Relaxed structures from a DFT study of interstitial Pd in Ge4Se3S (P-1)

They can include metastable forms and reference structures, such as a clean host or a free molecule. Learned potentials proposed many of the starting structures, and made any amorphous part.

A periodic cell (Ge32PdS8Se24, charge +3, atomic moments summing to 0.7 μB), relaxed in r2SCAN+rVV10 with forces of up to 0.14 eV/Å left:
65
Lattice="-11.7588 0.0165 -0.0215 3.5389 -2.9523 -10.8487 -3.7098 -11.5476 0.0072" pbc="T T T"
Ge -4.72 -4.688 -9.804
Ge -6.994 -7.703 -9.607
Ge -3.477 -10.58 -9.464
Ge -1.092 -7.714 -9.51
Ge 1.331 -4.843 -9.456
Ge -11.764 -13.472 -9.444
Ge -6.027 -13.456 -9.417
Ge -9.327 -10.704 -9.359
Se -7.175 -5.154 -9.367
Se -2.527 -13.849 -9.263
Se -1.188 -5.17 -9.311
Se -0.08 -10.964 -9.204
Se -5.997 -10.912 -9.201
Se -9.46 -8.149 -9.225
Se -3.586 -8.039 -9.241
Se -8.504 -13.883 -8.871
S -4.034 -5.166 -7.282
S -3.014 -10.954 -7.094
Se -6.519 -7.921 -7.081
S -10.084 -5.208 -7.104
Se -0.696 -8.017 -7.009
Se -1.77 -2.242 -6.995
S -8.757 -10.754 -6.858
Ge -7.692 -4.804 -6.868
Se -7.798 -2.299 -6.938
Ge -2.952 -13.367 -6.778
Ge -1.683 -4.784 -6.82
Ge -0.647 -10.558 -6.728
Ge -6.342 -10.407 -6.712
Ge -9.952 -7.584 -6.728
Ge -4.04 -7.544 -6.745
Pd -5.34 -3.259 -6.561
Ge -8.639 -12.662 -5.594
Ge -9.054 -1.268 -4.317
Ge -4.376 -9.686 -4.176
Ge -2.027 -6.954 -4.171
Ge -7.965 -6.837 -4.175
Ge -5.219 -4.04 -4.217
Ge 0.434 -4.021 -4.189
Ge -10.302 -9.474 -4.098
Se -4.316 -12.27 -3.864
Se -5.37 -6.457 -3.919
S -8.923 -3.631 -3.872
Ge -2.975 -1.222 -3.909
Se -10.283 -12.068 -3.801
S -1.999 -9.369 -3.801
S -7.894 -9.235 -3.789
Se -11.265 -6.525 -3.845
S -2.942 -3.563 -3.757
Se -5.962 -3.551 -1.886
Se -4.925 -9.291 -1.685
Se -8.356 -6.437 -1.653
Se -11.796 -3.602 -1.684
Se -9.425 -0.689 -1.716
Se -10.807 -9.35 -1.596
Se -2.446 -6.487 -1.646
Se -3.557 -0.622 -1.613
Ge -8.493 -3.909 -1.505
Ge -13.339 -9.697 -1.448
Ge -7.43 -9.563 -1.425
Ge -10.864 -6.809 -1.315
Ge -4.946 -6.776 -1.342
Ge -2.516 -3.99 -1.287
Ge -6.022 -1.075 -1.307
Ge -0.134 -1.115 -1.261

A periodic cell (Ge32PdS8Se24, charge +3, atomic moments summing to 0.7 μB), relaxed in r2SCAN+rVV10 with forces of up to 0.11 eV/Å left:
65
Lattice="-11.7588 0.0165 -0.0215 3.5389 -2.9523 -10.8487 -3.7098 -11.5476 0.0072" pbc="T T T"
Ge -1.17 -7.603 -9.659
Ge -11.703 -13.585 -9.545
Ge -5.791 -13.437 -9.48
Ge -9.304 -10.591 -9.454
Ge -3.469 -10.525 -9.472
Ge -6.929 -7.687 -9.459
Ge 1.341 -4.878 -9.399
Ge -4.508 -4.821 -9.441
Se -8.311 -13.812 -9.253
Se -0.042 -11.004 -9.261
Se -2.431 -13.905 -9.155
Se -3.626 -8.013 -9.168
Se -7.037 -5.161 -9.188
Se -1.186 -5.117 -9.186
Se -5.952 -10.908 -9.106
Se -9.434 -8.086 -9.045
Se -0.735 -8 -7.068
Se -7.574 -2.313 -7.053
S -8.843 -11.08 -7.026
S -2.903 -10.955 -7.009
Ge -0.662 -10.461 -6.968
Se -6.566 -7.965 -6.955
S -9.95 -5.231 -6.971
S -4.076 -5.11 -7.047
Se -1.683 -2.197 -6.986
Ge -5.038 -2.035 -6.763
Ge -10.064 -7.535 -6.694
Ge -7.505 -4.844 -6.673
Ge -1.687 -4.739 -6.67
Ge 0.841 -1.862 -6.665
Ge -4.04 -7.512 -6.638
Ge -6.436 -10.462 -6.536
Ge -10.436 -10.498 -5.334
Pd -9.925 -8.38 -4.351
Ge -5.342 -3.95 -4.155
Ge -4.345 -9.706 -4.072
Ge -11.28 -3.946 -4.129
Ge -9.072 -1.253 -4.13
Ge -3.063 -1.136 -4.125
Se -10.242 -12.492 -3.972
Ge -7.73 -6.888 -3.972
Ge -2.07 -6.911 -4.017
S -7.595 -9.268 -3.886
Se -4.274 -12.246 -3.787
S -1.948 -9.314 -3.805
Se -5.211 -6.46 -3.81
S -2.984 -3.556 -3.786
S -8.94 -3.621 -3.75
Se -11.328 -6.453 -3.611
Se -10.594 -9.306 -2.04
Se -9.379 -0.66 -1.652
Se -4.829 -9.343 -1.584
Se -11.819 -3.577 -1.632
Se -5.937 -3.488 -1.637
Se -3.526 -0.632 -1.644
Ge -13.1 -9.653 -1.535
Ge -7.381 -9.64 -1.503
Se -8.216 -6.44 -1.495
Se -2.428 -6.431 -1.513
Ge -8.433 -3.884 -1.351
Ge -2.576 -3.872 -1.414
Ge -6.009 -0.926 -1.371
Ge -4.926 -6.815 -1.289
Ge -0.115 -1.057 -1.298
Ge -10.663 -6.957 -1.048

A periodic cell (Ge32PdS8Se24, charge +2), relaxed in r2SCAN+rVV10 with forces of up to 0.11 eV/Å left:
65
Lattice="-11.7588 0.0165 -0.0215 3.5389 -2.9523 -10.8487 -3.7098 -11.5476 0.0072" pbc="T T T"
Pd -3.369 -5.814 -10.624
Ge -11.788 -13.384 -9.578
Ge -5.849 -13.488 -9.493
Ge -3.45 -10.565 -9.507
Ge -6.868 -7.676 -9.505
Ge -9.293 -10.559 -9.441
Ge -0.96 -7.688 -9.412
Ge 1.393 -4.767 -9.41
Se -8.401 -13.788 -9.183
Se -2.521 -13.788 -9.211
Se -5.962 -10.95 -9.214
Se -0.067 -10.879 -9.213
Se -9.366 -8.022 -9.224
Se -7.044 -5.128 -9.151
Se -3.484 -7.976 -9.103
Se -1.102 -5.158 -9.086
Ge -4.69 -4.642 -9.082
S -2.992 -10.874 -7.125
S -8.879 -10.899 -7.039
Se -6.488 -8.009 -6.999
S -9.939 -5.128 -7.038
Se -7.656 -2.164 -7.036
Se -1.739 -2.198 -6.992
Se -0.546 -8.012 -6.945
S -4.044 -5.133 -6.858
Ge -2.926 -13.277 -6.716
Ge -6.473 -10.561 -6.701
Ge -12.355 -10.542 -6.744
Ge -9.8 -7.556 -6.699
Ge -8.874 -13.273 -6.646
Ge -7.623 -4.673 -6.609
Ge -1.579 -4.707 -6.578
Ge -4.015 -7.621 -6.539
Ge -5.206 -4.155 -4.594
Ge -3.131 -1.176 -4.152
Ge -9.088 -1.117 -4.161
Ge -10.245 -9.726 -4.132
Ge -4.384 -9.699 -4.085
Ge -7.883 -6.961 -4.138
Ge -2.022 -6.895 -4.056
Ge 0.408 -3.96 -4.089
Se -5.34 -6.612 -3.861
S -8.954 -3.535 -3.869
Se -10.261 -12.293 -3.84
Se -4.354 -12.254 -3.836
S -7.854 -9.372 -3.781
S -2.002 -9.31 -3.77
Se -11.263 -6.481 -3.801
S -2.95 -3.593 -3.846
Se -5.87 -3.743 -1.893
Se -10.778 -9.385 -1.659
Se -9.486 -0.644 -1.664
Se -4.916 -9.364 -1.601
Se -8.313 -6.477 -1.622
Se -2.444 -6.446 -1.572
Se -11.827 -3.539 -1.63
Se -3.598 -0.711 -1.599
Ge -8.494 -3.958 -1.514
Ge -6.005 -1.26 -1.482
Ge -13.312 -9.671 -1.439
Ge -7.446 -9.689 -1.406
Ge -2.609 -3.914 -1.42
Ge -10.822 -6.859 -1.305
Ge -4.951 -6.808 -1.3
Ge -0.212 -1.028 -1.342

A periodic cell (Ge32PdS8Se24, charge +1, atomic moments summing to 0.7 μB), relaxed in r2SCAN+rVV10:
65
Lattice="-11.7588 0.0165 -0.0215 3.5389 -2.9523 -10.8487 -3.7098 -11.5476 0.0072" pbc="T T T"
Ge -11.728 -13.456 -9.505
Ge -6.964 -7.698 -9.514
Ge -1.12 -7.644 -9.537
Ge -5.887 -13.332 -9.428
Ge -9.298 -10.584 -9.398
Ge -3.489 -10.548 -9.355
Ge -4.505 -4.775 -9.433
Ge 1.371 -4.809 -9.414
Se -9.473 -8.047 -9.259
Se -8.367 -13.767 -9.229
Se -2.465 -13.832 -9.19
Se -0.083 -10.946 -9.219
Se -3.628 -8.003 -9.234
Se -7.025 -5.136 -9.232
Se -1.156 -5.119 -9.198
Se -6.035 -10.81 -8.89
S -9.942 -5.167 -7.077
S -4.072 -5.115 -7.059
S -2.957 -10.958 -6.966
S -8.981 -10.891 -6.979
Se -0.667 -8.018 -7.042
Se -6.578 -7.878 -6.968
Se -7.592 -2.224 -7.011
Se -1.68 -2.219 -6.967
Ge -12.332 -10.543 -6.753
Ge -9.911 -7.582 -6.779
Ge -8.804 -13.318 -6.707
Ge -4.035 -7.528 -6.726
Ge -7.561 -4.775 -6.747
Ge -1.677 -4.765 -6.707
Ge 0.85 -1.823 -6.688
Ge -6.694 -10.348 -6.282
Ge -10.308 -9.766 -4.281
Ge -4.275 -9.815 -4.257
Ge -7.913 -6.864 -4.288
Ge -2.093 -6.927 -4.155
Ge -5.445 -3.93 -4.156
Ge -3.024 -1.232 -4.246
Ge 0.409 -3.925 -4.114
Ge -9.014 -1.15 -4.145
S -7.866 -9.342 -3.987
Se -11.355 -6.453 -3.889
Se -10.194 -12.27 -3.85
Se -4.254 -12.32 -3.807
S -1.951 -9.354 -3.805
Se -5.429 -6.473 -3.846
S -8.955 -3.551 -3.773
S -3.041 -3.61 -3.816
Se -10.812 -9.311 -1.761
Se -8.426 -6.423 -1.754
Ge -7.237 -9.829 -1.724
Se -4.851 -9.367 -1.726
Se -3.514 -0.711 -1.706
Se -2.542 -6.463 -1.633
Se -11.86 -3.589 -1.634
Se -5.975 -3.528 -1.648
Se -9.411 -0.67 -1.631
Ge -13.31 -9.689 -1.429
Ge -10.932 -6.779 -1.408
Ge -8.498 -3.863 -1.4
Ge -2.63 -3.927 -1.416
Ge -6.048 -0.996 -1.354
Ge -5.037 -6.831 -1.341
Ge -0.143 -1.083 -1.264
Pd -8.643 -8.628 -0.278

A periodic cell (Ge32PdS8Se24, charge +1, atomic moments summing to 0.8 μB), relaxed in r2SCAN+rVV10 with forces of up to 0.14 eV/Å left:
65
Lattice="-11.7588 0.0165 -0.0215 3.5389 -2.9523 -10.8487 -3.7098 -11.5476 0.0072" pbc="T T T"
Ge -11.793 -13.368 -9.696
Ge -5.966 -13.364 -9.624
Ge -6.954 -7.653 -9.56
Ge 1.303 -4.802 -9.562
Ge -9.325 -10.544 -9.477
Ge -3.503 -10.518 -9.541
Ge -1.078 -7.657 -9.544
Ge -4.511 -4.744 -9.47
Se -2.555 -13.784 -9.419
Se -7.01 -5.137 -9.276
Se -8.431 -13.76 -9.22
Se -6.012 -10.857 -9.248
Se -0.098 -10.887 -9.242
Se -9.457 -8.014 -9.246
Se -3.584 -8.006 -9.216
Se -1.182 -5.128 -9.216
S -9.912 -5.159 -7.199
Se -7.601 -2.219 -7.176
Ge -3.083 -13.258 -7.058
S -8.893 -10.865 -7.079
S -3.031 -10.922 -7.136
S -4.07 -5.1 -7.074
Se -1.793 -2.172 -7.09
Se -0.661 -8.027 -7.027
Se -6.547 -7.938 -7.042
Ge -0.619 -10.567 -6.758
Ge -7.513 -4.772 -6.803
Ge -8.802 -13.262 -6.704
Ge -6.507 -10.478 -6.729
Ge -9.901 -7.58 -6.747
Ge -4.041 -7.506 -6.686
Ge -1.688 -4.729 -6.724
Pd -9.686 -3.038 -5.809
Ge -6.871 -12.666 -4.151
Ge -10.278 -9.73 -4.172
Ge -7.939 -6.886 -4.152
Ge -4.396 -9.696 -4.139
Ge -2.057 -6.902 -4.122
Ge -11.343 -3.928 -4.068
Ge -5.486 -3.925 -4.129
Ge -9.079 -1.133 -4.067
Se -10.243 -12.281 -3.889
Se -11.284 -6.462 -3.868
Se -5.412 -6.473 -3.868
Se -4.361 -12.235 -3.834
S -7.895 -9.313 -3.838
S -2.019 -9.308 -3.775
S -3.091 -3.528 -3.811
S -8.951 -3.523 -3.508
Se -10.81 -9.331 -1.674
Se -4.938 -9.311 -1.67
Se -3.61 -0.654 -1.681
Se -8.334 -6.503 -1.617
Se -2.492 -6.402 -1.638
Se -5.921 -3.579 -1.608
Se -11.921 -3.503 -1.618
Se -9.51 -0.593 -1.573
Ge -7.465 -9.66 -1.459
Ge -13.334 -9.621 -1.409
Ge -10.857 -6.809 -1.355
Ge -4.991 -6.785 -1.361
Ge -2.671 -3.869 -1.421
Ge -6.099 -1.04 -1.388
Ge -0.246 -0.989 -1.326
Ge -8.366 -4.024 -1.134

A periodic cell (Ge32PdS8Se24, charge +2), relaxed in r2SCAN+rVV10 with forces of up to 0.18 eV/Å left:
65
Lattice="-11.7588 0.0165 -0.0215 3.5389 -2.9523 -10.8487 -3.7098 -11.5476 0.0072" pbc="T T T"
Pd 0.12 -8.673 -10.616
Ge -11.767 -13.457 -9.604
Ge -5.863 -13.433 -9.575
Ge -6.949 -7.623 -9.606
Ge -4.56 -4.763 -9.489
Ge -9.212 -10.625 -9.364
Ge -3.35 -10.59 -9.422
Ge 1.378 -4.881 -9.386
Se -8.373 -13.779 -9.256
Se -2.496 -13.895 -9.206
Se -5.865 -10.905 -9.237
Se -9.431 -8.077 -9.157
Se -3.596 -8.04 -9.153
Se -7.08 -5.108 -9.248
Se 0.008 -10.901 -9.112
Ge -1.263 -7.537 -9.125
Se -1.192 -5.142 -9.143
Se -6.557 -7.983 -7.068
S -4.15 -5.085 -7.068
Se -7.593 -2.188 -7.104
S -8.767 -10.952 -7.025
S -2.951 -10.978 -7.046
S -9.937 -5.162 -7.038
Se -1.76 -2.198 -7.037
Se -0.6 -8.033 -6.815
Ge -6.396 -10.531 -6.729
Ge -7.546 -4.722 -6.745
Ge -5.062 -1.824 -6.749
Ge 0.778 -1.85 -6.7
Ge -12.363 -10.632 -6.607
Ge -9.765 -7.544 -6.625
Ge -4.126 -7.465 -6.587
Ge -1.796 -4.692 -6.628
Ge -1.83 -7.122 -4.526
Ge -5.513 -3.909 -4.17
Ge -4.326 -9.766 -4.142
Ge -10.228 -9.69 -4.092
Ge -7.944 -6.896 -4.106
Ge 0.403 -3.971 -4.136
Ge -9.04 -1.111 -4.121
Ge -3.137 -1.132 -4.141
Se -11.179 -6.492 -3.857
Se -5.393 -6.468 -3.924
Se -4.321 -12.298 -3.827
Se -10.227 -12.23 -3.849
S -1.92 -9.471 -3.84
S -7.841 -9.305 -3.779
S -3.121 -3.555 -3.801
S -8.992 -3.536 -3.832
Se -2.346 -6.569 -1.875
Se -6.027 -3.547 -1.684
Se -3.569 -0.687 -1.657
Se -4.853 -9.356 -1.634
Se -10.746 -9.341 -1.615
Se -8.31 -6.419 -1.624
Se -11.893 -3.578 -1.625
Se -9.458 -0.681 -1.629
Ge -4.933 -6.852 -1.468
Ge -2.587 -4.056 -1.514
Ge -8.527 -3.877 -1.464
Ge -13.279 -9.665 -1.444
Ge -7.389 -9.697 -1.417
Ge -6.081 -1.029 -1.375
Ge -10.834 -6.817 -1.32
Ge -0.208 -1.044 -1.326

A periodic cell (Ge32PdS8Se24), relaxed in r2SCAN+rVV10 with forces of up to 0.12 eV/Å left:
65
Lattice="-11.7588 0.0165 -0.0215 3.5389 -2.9523 -10.8487 -3.7098 -11.5476 0.0072" pbc="T T T"
Pd 0.275 -8.838 -10.494
Ge -5.853 -13.416 -9.553
Ge -6.92 -7.671 -9.571
Ge -11.722 -13.524 -9.527
Ge -4.522 -4.79 -9.461
Ge -9.234 -10.631 -9.387
Ge -3.393 -10.518 -9.416
Ge -1.292 -7.498 -9.391
Ge 1.318 -4.858 -9.39
Se -7.041 -5.145 -9.255
Se -2.472 -13.87 -9.203
Se -8.353 -13.798 -9.245
Se -5.904 -10.885 -9.217
Se 0.012 -11.013 -9.086
Se -9.391 -8.099 -9.116
Se -3.67 -8.001 -9.086
Se -1.223 -5.056 -9.076
S -9.94 -5.156 -7.05
S -8.796 -10.969 -7.019
S -2.959 -10.943 -7.04
Se -6.602 -7.971 -7.034
S -4.179 -5.056 -7.043
Se -7.574 -2.26 -7.037
Se -1.737 -2.137 -7.024
Se -0.647 -8.008 -6.924
Ge -2.909 -13.346 -6.698
Ge -6.434 -10.526 -6.702
Ge -7.538 -4.794 -6.742
Ge -5.046 -1.832 -6.731
Ge -12.355 -10.546 -6.626
Ge -9.866 -7.545 -6.599
Ge -4.164 -7.43 -6.502
Ge -1.832 -4.634 -6.549
Ge -1.866 -7.103 -4.554
Ge -5.49 -3.916 -4.19
Ge -3.136 -1.139 -4.192
Ge -4.343 -9.775 -4.126
Ge -10.216 -9.724 -4.12
Ge -7.94 -6.891 -4.137
Ge -11.331 -3.942 -4.114
Ge -9.001 -1.142 -4.144
Se -5.42 -6.474 -3.969
S -3.117 -3.53 -3.95
S -1.933 -9.46 -3.88
Se -11.187 -6.496 -3.912
Se -10.187 -12.268 -3.833
Se -4.312 -12.313 -3.836
S -7.843 -9.312 -3.787
S -8.947 -3.55 -3.804
Se -2.433 -6.484 -1.999
Se -9.446 -0.658 -1.657
Se -3.55 -0.684 -1.666
Se -4.823 -9.371 -1.635
Se -10.76 -9.33 -1.648
Se -8.35 -6.428 -1.633
Se -11.843 -3.615 -1.625
Se -5.957 -3.587 -1.647
Ge -13.293 -9.644 -1.496
Ge -2.644 -4.01 -1.452
Ge -7.353 -9.7 -1.423
Ge -10.881 -6.797 -1.384
Ge -4.933 -6.811 -1.386
Ge -8.485 -3.9 -1.428
Ge -6.041 -1.058 -1.345
Ge -0.183 -1.09 -1.33

A periodic cell (Ge72PdS18Se54, charge +2), relaxed in r2SCAN+rVV10:
145
Lattice="7.2487 8.5952 -10.8559 7.1351 8.7137 10.8612 10.3895 -8.62 10.8881" pbc="T T T"
S 5.489 6.358 -7.043
Se 7.891 9.255 -6.958
Ge 7.856 6.689 -6.708
Ge 10.4 9.237 -6.626
Pd 11.046 11.321 -5.411
Ge 7.535 4.636 -4.102
Ge 10.024 7.63 -4.065
Se 10.082 5.104 -3.849
Ge 12.491 10.306 -3.812
S 12.434 7.99 -3.722
Se 4.692 2.178 -1.611
Se 10.572 2.195 -1.631
Se 7.11 5.087 -1.602
Se 13.003 5.062 -1.61
Se 9.491 7.968 -1.6
Se 11.92 10.867 -1.5
Ge 2.167 1.852 -1.432
Ge 8.043 1.853 -1.418
Ge 13.939 1.866 -1.389
Ge 4.592 4.715 -1.366
Ge 6.943 7.632 -1.423
Ge 11.748 13.462 -1.359
Ge 10.486 4.723 -1.336
Ge 12.921 7.567 -1.294
Ge 9.412 10.471 -1.259
Ge 6.065 1.005 1.397
Ge 17.844 1.016 1.398
Ge 11.958 1.062 1.367
Ge 10.876 6.812 1.388
Ge 16.735 6.807 1.382
Ge 15.653 12.577 1.373
Ge 8.509 3.909 1.477
Ge 14.339 3.909 1.451
Ge 13.315 9.67 1.492
Se 9.458 0.672 1.63
Se 17.649 3.555 1.628
Se 8.354 6.447 1.635
Se 3.559 0.705 1.728
Se 15.347 0.652 1.683
Se 5.941 3.568 1.659
Se 11.806 3.592 1.671
Se 14.217 6.452 1.659
Se 10.783 9.346 1.674
Se 16.647 9.341 1.654
Se 13.146 12.213 1.666
Se 15.54 15.11 1.659
S 4.159 -2.213 3.802
S 10.013 -2.226 3.822
S 8.91 3.524 3.827
S 14.793 3.549 3.819
S 7.859 9.302 3.819
S 13.741 9.318 3.849
Se 6.537 0.662 3.862
Se 12.358 0.705 3.875
Ge 5.157 4.101 3.92
Se 5.397 6.538 3.864
Se 11.254 6.486 3.887
Se 17.142 6.466 3.884
Se 10.161 12.247 3.869
Se 16.061 12.243 3.875
Ge 6.571 -1.877 4.114
Ge 9.042 1.088 4.112
Ge 17.187 3.921 4.133
Ge 7.966 6.89 4.12
Ge 12.402 -1.852 4.16
Ge 14.87 1.132 4.161
Ge 11.297 3.934 4.166
Ge 13.787 6.893 4.162
Ge 10.243 9.698 4.161
Ge 16.131 9.694 4.157
Ge 12.682 12.646 4.153
Ge 6.208 -3.981 6.735
Ge 8.692 -1.032 6.741
Ge 14.549 -1.041 6.734
Ge 16.877 1.735 6.656
Ge 11.016 1.765 6.719
Ge 13.442 4.76 6.728
Ge 18.255 10.552 6.746
Ge 12.063 -3.993 6.764
Ge 7.506 4.796 6.758
Ge 9.871 7.592 6.764
Ge 15.766 7.58 6.762
Ge 21.631 7.623 6.811
Ge 12.363 10.539 6.755
Ge 19.242 4.882 6.858
Se 8.73 -3.577 7.027
Se 14.592 -3.589 7.026
Se 13.529 2.202 7.012
Se 12.405 7.983 7.022
Se 18.295 8.002 7.048
S 11.075 -0.656 7.066
S 16.95 -0.665 7.079
Se 7.626 2.201 7.071
Se 19.427 2.3 7.104
S 9.881 5.149 7.058
S 15.822 5.152 7.078
S 14.752 10.925 7.075
S 20.639 10.913 7.09
S 21.641 5.195 7.173
Se 9.214 -6.443 9.248
Se 14.04 -0.674 9.227
Se 10.567 2.233 9.227
Se 16.477 2.232 9.176
Se 7.01 5.133 9.244
Se 12.886 5.109 9.215
Se 15.331 8.018 9.247
Se 11.63 -3.537 9.264
Se 8.178 -0.697 9.257
Se 18.747 5.148 9.318
Se 9.455 8.02 9.264
Se 21.201 8.037 9.296
Ge 11.503 -0.988 9.445
Ge 10.369 4.772 9.426
Ge 16.222 4.765 9.443
Ge 9.116 -3.911 9.535
Ge 13.971 1.855 9.509
Ge 12.815 7.644 9.516
Ge 6.94 7.678 9.53
Ge 8.103 1.825 9.617
Ge 18.679 7.695 9.559
Ge 12.88 -4.627 12.17
Ge 15.325 -1.759 12.185
Ge 14.27 3.985 12.212
Ge 11.918 1.115 12.305
Ge 17.813 1.063 12.34
Ge 20.153 3.98 12.265
Ge 16.726 6.839 12.311
Ge 22.588 6.825 12.34
Ge 10.813 6.856 12.287
Se 12.809 -2.057 12.447
Se 15.285 0.753 12.519
Se 17.646 3.601 12.528
Se 11.751 3.674 12.481
Se 14.193 6.515 12.491
Se 20.059 6.515 12.534
S 13.208 -4.6 14.604
S 12.337 0.784 14.661
Se 14.677 3.662 14.726
Ge 12.419 -1.68 14.987
Ge 14.708 1.126 15.013
Ge 11.336 4.054 14.977
Ge 17.202 4.062 15.015
Ge 16.877 1.928 17.619
Se 16.921 -0.625 17.917
S 19.264 2.299 17.952

A periodic cell (Ge72PdS18Se54), relaxed in r2SCAN+rVV10:
145
Lattice="7.2487 8.5952 -10.8559 7.1351 8.7137 10.8612 10.3895 -8.62 10.8881" pbc="T T T"
S 5.531 6.369 -7.06
Se 7.897 9.265 -6.998
Ge 7.928 6.718 -6.747
Ge 7.549 4.626 -4.136
Ge 10.025 7.589 -4.128
Se 10.073 5.041 -3.851
S 12.407 7.972 -3.798
Se 4.684 2.192 -1.644
Se 10.571 2.165 -1.646
Se 7.103 5.089 -1.64
Se 12.99 5.069 -1.629
Se 9.496 7.941 -1.632
Se 11.907 10.853 -1.635
Ge 13.911 1.845 -1.403
Ge 2.158 1.86 -1.43
Ge 8.053 1.856 -1.413
Ge 4.591 4.724 -1.352
Ge 6.98 7.611 -1.389
Ge 12.846 7.61 -1.42
Ge 11.75 13.401 -1.438
Ge 10.481 4.698 -1.34
Ge 9.42 10.469 -1.317
Ge 6.056 1.069 1.341
Ge 15.631 12.593 1.348
Ge 11.938 1.047 1.366
Ge 17.819 1.036 1.408
Ge 10.887 6.794 1.4
Ge 16.727 6.81 1.371
Se 11.739 3.58 1.548
Ge 8.481 3.887 1.463
Ge 14.302 3.961 1.485
Se 14.198 6.555 1.537
Ge 13.304 9.704 1.459
Se 3.554 0.68 1.61
Se 9.437 0.668 1.643
Se 5.917 3.602 1.605
Se 8.364 6.445 1.634
Se 10.774 9.337 1.641
Se 13.115 12.275 1.597
Se 15.563 15.123 1.625
Se 15.314 0.719 1.727
Se 16.654 9.34 1.666
Se 17.684 3.55 1.755
S 4.126 -2.21 3.803
S 9.998 -2.236 3.82
S 3.081 3.532 3.808
S 8.884 3.55 3.791
S 14.22 4.029 3.816
S 7.857 9.323 3.811
S 13.712 9.367 3.793
Se 6.45 0.72 3.85
Se 12.372 0.709 3.886
Se 11.326 6.435 3.885
Se 17.148 6.446 3.887
Se 5.4 6.486 3.856
Se 10.178 12.247 3.855
Se 16.044 12.259 3.854
Ge 6.512 -1.825 4.142
Ge 3.166 1.098 4.1
Ge 8.975 1.172 4.126
Ge 5.473 3.924 4.096
Ge 11.453 3.875 4.078
Ge 13.87 6.793 4.066
Ge 7.928 6.888 4.118
Ge 19.658 6.911 4.148
Ge 10.25 9.695 4.127
Ge 16.061 9.705 4.147
Ge 12.713 12.648 4.089
Ge 18.562 12.67 4.142
Ge 12.367 -1.839 4.153
Ge 14.928 0.75 4.24
Ge 17.567 3.927 4.267
Pd 15.559 2.902 5.302
Ge 6.179 -3.978 6.736
Ge 8.641 -1.01 6.727
Ge 5.104 1.799 6.721
Ge 10.933 1.8 6.736
Ge 7.568 4.775 6.724
Ge 9.903 7.57 6.741
Ge 15.758 7.593 6.734
Ge 12.361 10.547 6.727
Ge 18.249 10.53 6.73
Ge 12.04 -3.971 6.773
Ge 14.489 -1 6.775
Ge 19.321 4.787 6.752
Ge 16.953 1.732 6.911
Ge 13.339 4.836 6.855
Se 8.702 -3.563 7.027
Se 14.573 -3.548 7.031
Se 7.618 2.221 7.019
Se 19.384 2.213 7.037
Se 12.423 8 7.036
Se 18.292 7.975 7.028
S 11.028 -0.623 7.075
S 16.9 -0.619 7.096
Se 13.456 2.263 7.09
S 9.95 5.149 7.086
S 21.706 5.146 7.081
S 15.762 5.154 7.108
S 14.743 10.924 7.07
S 20.632 10.908 7.079
Se 8.123 -0.655 9.216
Se 10.519 2.25 9.245
Se 7.026 5.125 9.218
Se 18.776 5.116 9.248
Se 9.451 8.031 9.231
Se 15.328 8.031 9.243
Se 9.191 -6.428 9.257
Se 11.606 -3.529 9.27
Se 13.983 -0.655 9.268
Se 16.421 2.242 9.29
Se 12.876 5.15 9.323
Se 21.212 8.014 9.268
Ge 9.09 -3.892 9.536
Ge 11.445 -0.986 9.45
Ge 8.015 1.874 9.532
Ge 10.341 4.793 9.46
Ge 16.259 4.81 9.468
Ge 6.941 7.663 9.512
Ge 12.814 7.701 9.544
Ge 18.7 7.656 9.536
Ge 13.897 1.863 9.588
Ge 14.278 3.992 12.248
Ge 20.167 3.982 12.248
Ge 12.976 -4.707 12.332
Ge 15.368 -1.802 12.253
Ge 11.917 1.082 12.316
Ge 17.817 1.063 12.345
Ge 10.841 6.85 12.292
Ge 16.706 6.849 12.315
Ge 22.585 6.871 12.323
Se 12.854 -2.16 12.521
Se 15.285 0.739 12.527
Se 11.767 3.624 12.511
Se 17.655 3.611 12.523
Se 14.18 6.526 12.519
Se 20.061 6.516 12.531
S 12.365 0.729 14.681
Se 14.68 3.647 14.744
Ge 14.751 1.094 15.011
Ge 17.208 4.055 15.011
Ge 14.405 -1.019 17.626
Ge 16.865 1.935 17.631
Se 16.928 -0.618 17.898
S 19.25 2.319 17.95
